Computed values

At the DFT (r2SCAN) level, a neutral Na vacancy in NaNiSO4F (C2/c) (32-atom cell) (remark: not the ground state) shows a cell spin magnetic moment of 7 μB and a largest local magnetic moment (spin contribution) of 1.625 μB.
According to hybrid DFT (HSE06), the (100) surface of Co2Pt2Ni7 (C2/m) (11.4 Å film) (remark: doubtful: it includes the strain energy of another functional's geometry) has a γ_surf of 1.63 J m⁻².
At the HSE06+D3(BJ) level, a 2D sheet of Zr2TiTe6 (#12) (1 monolayer) shows a density of states within about 0.2 eV of the Fermi energy of 0.229 states/eV per atom.
At the r2SCAN+SOC level, In_Sn in Pd2CuSn (#123) (1-in-8 replacement) (remark: doubtful: it includes the strain energy of another functional's geometry) shows an energy of substitution of -0.38 eV.